Computed values

* clean (0001) surface of cobalt, C atom (bonded to 3 H and N; one of 6 alike) of intact adsorbed SiH(NMe2)3, θ = 1.19 nm⁻²: RPBE ΔSCF on r2SCAN+rVV10 geometries (remark: not checked against measurements; at best metastable, as a reacted form is lower; the hole is probably overscreened in this small cell) chemical shift ΔEb of the C 1s core level, vacuum-referenced by adding the adsorbate-free surface's work function, relative to C bound to 3 H and N in an isolated HSi(NMe2)3 molecule -0.28 eV
* clean (111) surface of iridium, C atom (bonded to 3 H and Si; one of 2 alike) of intact adsorbed SiMe2Cl2, θ = 0.98 nm⁻²: r2SCAN ΔSCF on r2SCAN+rVV10 geometries (remark: not checked against measurements; at best metastable, as a reacted form is lower) core-level C 1s binding-energy shift (relative to C bonded to 3 H and Si in gaseous SiMe2Cl2, after adding the adsorbate-free surface's work function) -1.04 eV, initial-state part of the C 1s shift (relative to C bonded to 3 H and Si in gaseous SiMe2Cl2, after adding the adsorbate-free surface's work function) 0.80 eV, final-state (screening) part of the C 1s shift (relative to C bonded to 3 H and Si in gaseous SiMe2Cl2, after adding the adsorbate-free surface's work function) -1.84 eV
* clean (0001) surface of β-Si3N4, C atom (bonded to H, 2 C and Ru; one of 6 alike) of intact adsorbed Ru(EtCp)2, θ = 0.67 nm⁻²: PBEsol ΔSCF on r2SCAN+rVV10 geometries (remark: not checked against measurements; the surface is metastable, as it has a lower form; partly dissociated, with a bond stretched by over 18%) core-level C 1s binding-energy shift (relative to C bonded to H, 2 C and Ru in gaseous Ru(EtCp)2, a mean over 6 such atoms) 0.39 eV
* clean (001)-oriented C54 TiSi2 surface, C atom (bonded to 3 H and N, and to Ti of the surface; one of 2 alike) of intact adsorbed Ta(NMe2)5, θ = 0.64 nm⁻²: r2SCAN ΔSCF on r2SCAN+rVV10 geometries (remark: not checked against measurements; the thin slab distorts; the surface is metastable, as it has a lower form; at best metastable, as a reacted form is lower) C 1s XPS chemical shift vs. C bonded to 3 H and N in gas-phase Ta[N(CH3)2]5 (adsorbate-free surface work function added) -1.01 eV, initial-state part of the C 1s shift (relative to C bonded to 3 H and N in gaseous Ta(NMe2)5, after adding the adsorbate-free surface's work function) 1.19 eV, final-state (screening) part of the C 1s shift (relative to C bonded to 3 H and N in gaseous Ta(NMe2)5, after adding the adsorbate-free surface's work function) -2.20 eV
* gaseous acetone, C atom (bonded to O and 2 C), single molecule in vacuum: all-electron r2SCAN ΔSCF on r2SCAN+rVV10 geometries XPS chemical shift of C 1s vs. C bonded to 4 H in CH4(g) 2.83 eV
* bare InP(110), C atom (bonded to 3 H and N; one of 2 alike) of intact adsorbed SiMe3(NMe2), coverage 0.68 per nm²: HSE06 ΔSCF on r2SCAN+rVV10 geometries (remark: not checked against measurements) C 1s BE shift referenced to C attached to 3 H and one N in TMSDMA vapor -0.62 eV
* clean anatase TiO2(101) surface, C atom (bonded to 3 H and In; one of 3 alike) of intact adsorbed InMe3, θ = 0.86 nm⁻²: PBEsol ΔSCF on r2SCAN+rVV10 geometries (remark: not checked against measurements) chemical shift ΔEb of the C 1s core level relative to C with 3 H and one In as bonded neighbours in an isolated In(CH3)3 molecule -1.08 eV
* nitrided SiO2 on the 4H-SiC{0001} faces, C atom (bonded to 1 H at 1.11 Å and 3 Si at 1.87 to 1.93 Å; bonded to the added H; 0.9 Å into the 4H-SiC from the interface at the Si face (0001) of 4H-SiC) at interstitial H (charge +1; 2.0 Å into the 4H-SiC from the interface at the Si face (0001) of 4H-SiC) in a stack: r2SCAN ΔSCF on HSE06 geometries (remark: atoms' shifts narrowly missed their lab check; one small model of the interface) C 1s core-level shift relative to the mean binding energy inside defect-free 4H-SiC 1.13 eV
* clean (100) surface of copper, C atom (bonded to O and 2 C, and to Cu of the surface; C-O 1.32 Å, C-C 1.39 to 1.52 Å, C-surface Cu 2.28 Å) of intact adsorbed hexafluoroacetylacetone (enol), θ = 0.99 nm⁻²: RPBE ΔSCF on r2SCAN+rVV10 geometries (remark: not checked against measurements) core-level C 1s binding-energy shift (relative to C bonded to O and 2 C in gaseous Hhfac, 1.23, 1.43 and 1.54 Å from its heavy neighbours, after adding the adsorbate-free surface's work function) -4.08 eV
* hydroxylated α-cristobalite SiO2(101) (single silanols, 4.9 OH/nm²), C atom (in a molecule with no bond to the surface; bonded to H and 2 C; one of 5 alike) of intact adsorbed PhSH, θ = 0.61 nm⁻²: r2SCAN ΔSCF on r2SCAN+rVV10 geometries (remark: not checked against measurements) core-level C 1s binding-energy shift (relative to C bonded to H and 2 C in gaseous PhSH, a mean over 5 such atoms) -0.10 eV, initial-state part of the C 1s shift (relative to C bonded to H and 2 C in gaseous PhSH, a mean over 5 such atoms) 0.61 eV, final-state (screening) part of the C 1s shift (relative to C bonded to H and 2 C in gaseous PhSH, a mean over 5 such atoms) -0.71 eV
* 4H-SiC (P63mc), interstitial Co, 4H polytype, charge -1, atom: C with 4 Si at 1.87 to 1.89 Å, 4.8 Å from the defect: r2SCAN ΔSCF (remark: such values missed their lab check) C 1s core-level shift relative to the same site in the perfect crystal -0.38 eV, C 1s XPS chemical shift vs. the mean of all carbon sites in the defect-free crystal -0.35 eV, initial-state contribution to the C 1s core-level shift relative to the same site in the perfect crystal -0.38 eV, final-state relaxation contribution to the C 1s BE shift from the perfect-lattice value at the same site 0.00 eV
* Ru(0001) with one fcc-bound H atom per top-layer Ru atom, C atom (in a molecule with no bond to the surface; bonded to N and 2 C; C-N 1.36 Å, C-C 1.40 to 1.41 Å) of intact adsorbed benzotriazole, θ = 0.99 nm⁻²: PBEsol ΔSCF on r2SCAN+rVV10 geometries (remark: not checked against measurements; a charge-transfer final state, so the main line may lie higher) core-level C 1s binding-energy shift (relative to C bonded to N and 2 C in gaseous benzotriazole, 1.36, 1.39 and 1.41 Å from its heavy neighbours, after adding the adsorbate-free surface's work function) -1.23 eV
* bare m-ZrO2(-111) surface, C atom (bonded to 3 H and N; C-N 1.45 Å; one of 7 alike) of intact adsorbed Zr(NMe2)4, θ = 0.75 nm⁻²: r2SCAN ΔSCF on r2SCAN+rVV10 geometries (remark: not checked against measurements; at best metastable, as a reacted form is lower) C 1s core-level shift (CLS) vs. gas-phase Zr(NMe2)4 C bonded to 3 H and N, mean of 8 alike atoms -0.42 eV, initial-state part of the C 1s shift (relative to C bonded to 3 H and N in gaseous Zr(NMe2)4, a mean over 8 such atoms) 0.53 eV, final-state (screening) component of the C 1s core-level shift relative to C bonded to 3 H and one N neighbour in gaseous tetrakis(dimethylamido)zirconium, averaged over 8 such atoms -0.95 eV
* amorphous Ta2O5 with 4.7 OH groups/nm², C atom (in C6H18N3Ti; bonded to 3 H and N; one of 6 alike) of the adsorbed product of the step O-H* + Ti(NMe2)4 → O-Ti(NMe2)3* + HNMe2, θ = 0.79 nm⁻²: PBEsol ΔSCF on r2SCAN+rVV10 geometries (remark: not checked against measurements; one small patch, and a learned potential made the glass; the surface is metastable, as it has a lower form; the product may have lower forms) C 1s binding energy shift with respect to C bonded to 3 H and N in gaseous tetrakis(dimethylamido)titanium, average of 8 such atoms -0.80 eV
* clean TiN(100) slab, C atom (in C2H5; bonded to 2 H and C, and to Ti of the surface; one of 2 alike) of the adsorbed product of the step ZnEt* → Zn* + Et* (earlier: ZnEt2 dissociates at its bond to Et), θ = 0.86 nm⁻²: r2SCAN ΔSCF on r2SCAN+rVV10 geometries (remark: not checked against measurements; the product may have lower forms) C 1s core-level shift vs. C bonded to 3 H and C in gaseous DEZ (adsorbate-free surface work function added) -4.34 eV, initial-state part of the C 1s shift (relative to C bonded to 3 H and C in gaseous ZnEt2, after adding the adsorbate-free surface's work function) -1.48 eV, final-state (screening) part of the C 1s shift (relative to C bonded to 3 H and C in gaseous ZnEt2, after adding the adsorbate-free surface's work function) -2.86 eV
* hydroxylated (-111) surface of monoclinic HfO2 with 2.3 terminal and 2.3 bridging OH groups per nm², C atom (in C6H14O3V; bonded to 3 H and C; one of 4 alike) of the adsorbed product of the step O-H* + VO(OiPr)3 → O-VO(OiPr)2* + iPrOH, θ = 0.76 nm⁻²: PBEsol ΔSCF on r2SCAN+rVV10 geometries (remark: not checked against measurements; the product may have lower forms) core-level C 1s binding-energy shift (relative to C bonded to 3 H and C in gaseous VO(OiPr)3) -0.72 eV
* clean GaN(10-10) slab, C atom (bonded to 2 F and C, and to N of the surface; one of 2 alike) of intact adsorbed hexafluorobutadiene, θ = 1.01 nm⁻²: HSE06 ΔSCF on r2SCAN+rVV10 geometries (remark: not checked against measurements) chemical shift ΔEb of the carbon 1s binding energy relative to carbon bonded to 2 fluorine atoms and to carbon in C4F6 vapour -1.61 eV
* bare Ta(110), C atom (in C4F2; bonded to C, and to 4 Ta of the surface) of reacted hexafluorobutadiene (split into 4 × F (on Ta) and C4F2 (on Ta)), coverage 0.81 per nm²: PBEsol ΔSCF on r2SCAN+rVV10 geometries (remark: not checked against measurements; other products may be lower) EB(C 1s) + Φ(adsorbate-free surface) − EB(C 1s, C bonded to 2 F and C in C4F6 gas) -7.77 eV
* ZnO(0001) (wurtzite, hydroxylated, 5.6 bridging OH/nm²), C atom (in C6H15InN; bonded to 3 H and In) of the adsorbed product of the step O-H* + InMe2(dmp) → O-InMe(dmp)* + CH4 (dmp = 3-dimethylaminopropyl), θ = 0.92 nm⁻²: HSE06 ΔSCF on r2SCAN+rVV10 geometries (remark: not checked against measurements; the slab has an unscreened polarization field; the product may have lower forms) core-level C 1s binding-energy shift (relative to C bonded to 3 H and In in gaseous InMe2(dmp)) -1.50 eV
* amorphous InGaZnO4 with 6.9 OH groups/nm², C atom (bonded to 3 H and N; one of 8 alike) of intact adsorbed Zr(NMe2)4, θ = 0.86 nm⁻²: HSE06 ΔSCF on r2SCAN+rVV10 geometries (remark: not checked against measurements; one small patch, and a learned potential made the glass; the surface is metastable, as it has a lower form; at best metastable, as a reacted form is lower) C 1s core-level shift (CLS) vs. gas-phase Zr(NMe2)4 C bonded to 3 H and N, mean of 8 alike atoms -0.32 eV
* hydroxyl-terminated bixbyite In2O3(111) with 3.4 bridging OH groups per square nanometer, C atom (in C6H18N3Ti; bonded to 3 H and N; one of 6 alike) of the adsorbed product of the step O-H* + Ti(NMe2)4 → O-Ti(NMe2)3* + HNMe2, θ = 0.56 nm⁻²: HSE06 ΔSCF on r2SCAN+rVV10 geometries (remark: not checked against measurements; the product may have lower forms) C 1s binding energy shift with respect to C bonded to 3 H and N in gaseous tetrakis(dimethylamido)titanium, average of 8 such atoms -1.02 eV
* clean (111) surface of aluminum, C atom (in C2H4; bonded to 2 H and C, and to Al of the surface; one of 2 alike) of the adsorbed product of the step Et* → CH2=CH2* + H* (earlier: Et is adsorbed alone), θ = 0.91 nm⁻²: PBEsol ΔSCF on r2SCAN+rVV10 geometries (remark: not checked against measurements; the product may have lower forms) EB(C 1s) + Φ(adsorbate-free surface) − EB(C 1s, C bonded to 3 H and C in C2H6 gas) -3.37 eV
* clean h-La2O3(0001) surface, C atom (bonded to O and Mo, and to O of the surface) of intact adsorbed Mo(CO)6, θ = 0.83 nm⁻²: PBEsol ΔSCF on r2SCAN+rVV10 geometries (remark: not checked against measurements; a bond of the surface opens; a little less sure, as it converged slowly) core-level C 1s binding-energy shift relative to C bonded to O and Mo in gaseous hexacarbonylmolybdenum -2.07 eV
* chlorinated α-Al2O3(0001) surface with 5.1 nm⁻² terminal Cl and 5.1 nm⁻² bridging OH, C atom (in C9H21O3Ti; bonded to H, O and 2 C; one of 3 alike) of the adsorbed product of the step O-H* + Ti(OiPr)4 → O-Ti(OiPr)3* + iPrOH, θ = 0.73 nm⁻²: r2SCAN ΔSCF on r2SCAN+rVV10 geometries (remark: not checked against measurements; the product may have lower forms) core-level C 1s binding-energy shift (relative to C bonded to H, O and 2 C in gaseous Ti(OiPr)4) 1.38 eV, initial-state part of the C 1s shift (relative to C bonded to H, O and 2 C in gaseous Ti(OiPr)4) 2.28 eV, final-state (screening) part of the C 1s shift (relative to C bonded to H, O and 2 C in gaseous Ti(OiPr)4) -0.90 eV
* clean (100) facet of the cubic polymorph of TaN (distorted structure), C atom (bonded to 3 H and N; C-N 1.44 Å; one of 7 alike) of intact adsorbed Sn(NMe2)4, θ = 0.65 nm⁻²: RPBE ΔSCF on r2SCAN+rVV10 geometries (remark: not checked against measurements; the thin slab distorts; the surface is metastable, as it has a lower form; the slab is probably too thin, so it may be 0.4 eV off; at best metastable, as a reacted form is lower) work-function-corrected C 1s binding energy shift (adsorbate-free surface Φ added) from C bonded to 3 H and N in tetrakis(dimethylamido)tin(IV) vapour -1.44 eV
* bare Si(100) p(2×2) surface with tilted dimers, C atom (in C4H10N; bonded to 3 H and C; one of 2 alike) of reacted SiH2(NEt2)2 (split into C4H12NSi (on Si) and C4H10N (on Si)), θ = 0.42 nm⁻²: r2SCAN ΔSCF on r2SCAN+rVV10 geometries (remark: not checked against measurements; other products may be lower) ΔBE(C 1s) relative to the C bonded to 3 H and C in gaseous bis(diethylamino)silane -0.70 eV, initial-state part of the C 1s shift (relative to C bonded to 3 H and C in gaseous SiH2(NEt2)2) 0.74 eV, final-state (screening) part of the C 1s shift (relative to C bonded to 3 H and C in gaseous SiH2(NEt2)2) -1.44 eV
* (010)-oriented β-Ga2O3 with a hydroxylated surface (terminal OH: 5.8 × 10¹⁴ cm⁻², bridging OH: 5.8 × 10¹⁴ cm⁻²), C atom (in C2H6GaO; bonded to 3 H and O) of the adsorbed product of the step O-GaMe2* + N2O → O-GaMe(OMe)* + N2 (earlier: GaMe3 binds at O-H and loses Me as CH4), θ = 0.73 nm⁻²: PBEsol ΔSCF on r2SCAN+rVV10 geometries (remark: not checked against measurements; the product may have lower forms) C 1s core-level shift relative to C bonded to 3 H and Ga in gas-phase GaMe3 1.54 eV
* clean (110) surface of tungsten, C atom (in CH3; bonded to 3 H, and to 3 W of the surface) of reacted AlMe2(OiPr) (split into C4H10AlO (on W) and CH3 (on W)), θ = 0.88 nm⁻²: r2SCAN ΔSCF on r2SCAN+rVV10 geometries (remark: not checked against measurements; other products may be lower) ΔBE (C 1s, adsorbate-free surface WF added) vs. C bonded to 3 H and Al in the gas-phase DMAI monomer, AlMe2(OiPr) -0.27 eV
* Ge(100)-(2×1), with one H on each dimer atom, C atom (in C6H18N3Zr; bonded to 3 H and N; one of 6 alike) of the adsorbed product of the step Ge-H* + Zr(NMe2)4 → Ge-Zr(NMe2)3* + HNMe2, coverage 0.78 per nm²: r2SCAN ΔSCF on r2SCAN+rVV10 geometries (remark: not checked against measurements; the product may have lower forms) C 1s core-level shift (CLS) vs. gas-phase Zr(NMe2)4 C bonded to 3 H and N, mean of 8 alike atoms 0.05 eV, initial-state part of the C 1s shift (relative to C bonded to 3 H and N in gaseous Zr(NMe2)4, a mean over 8 such atoms) 1.08 eV, final-state (screening) component of the C 1s core-level shift relative to C bonded to 3 H and one N neighbour in gaseous tetrakis(dimethylamido)zirconium, averaged over 8 such atoms -1.03 eV
* NiSi(010) (clean surface, Pnma indexing, b = shortest axis), C atom (bonded to N and 3 C; one of 2 alike) of intact adsorbed W(NtBu)2(NMe2)2, θ = 0.44 nm⁻²: r2SCAN ΔSCF on r2SCAN+rVV10 geometries (remark: not checked against measurements; the thin slab distorts; the surface is metastable, as it has a lower form; partly dissociated, with a bond stretched by over 18%) core-level C 1s binding-energy shift (relative to C bonded to N and 3 C in gaseous W(NtBu)2(NMe2)2, after adding the adsorbate-free surface's work function) -0.12 eV, initial-state part of the C 1s shift (relative to C bonded to N and 3 C in gaseous W(NtBu)2(NMe2)2, after adding the adsorbate-free surface's work function) 1.66 eV, final-state (screening) part of the C 1s shift (relative to C bonded to N and 3 C in gaseous W(NtBu)2(NMe2)2, after adding the adsorbate-free surface's work function) -1.78 eV
* bare AlN(10-10), C atom (in C2H5; bonded to 2 H and C, and to Al of the surface) of reacted AlEt3 (split into C4H10Al (on Al and N) and C2H5 (on Al)), coverage 1.08 per nm²: HSE06 ΔSCF on r2SCAN+rVV10 geometries (remark: not checked against measurements; other products may be lower) ΔBE(C 1s) vs. C bonded to 2 H, C and Al in AlEt3(g) -1.16 eV
* bare MgO(100), C atom (bonded to H, 2 C and Co; one of 5 alike) of intact adsorbed CoCp(CO)2, coverage 0.71 per nm²: r2SCAN ΔSCF on r2SCAN+rVV10 geometries (remark: not checked against measurements; less sure, as electrons probably drifted into a level that the hole pulls down) core-level C 1s binding-energy shift (relative to C bonded to H, 2 C and Co in gaseous CoCp(CO)2) -0.37 eV, final-state (screening) part of the C 1s shift (relative to C bonded to H, 2 C and Co in gaseous CoCp(CO)2) -0.84 eV